SevenNet-l3i5 (machine-learned potential) gives Fe5Ge3 (I4/mcm, #140) an E_form of -0.13 eV per atom.